Q: What does DFT (r2SCAN) give for Cu₃AsS₄ (P4̄3m) (+2% strain along [110], no Poisson relaxation) (remark: without LO-TO splitting)?
A: The maximum zone-center phonon frequency (no LO-TO splitting) is 317 cm⁻¹.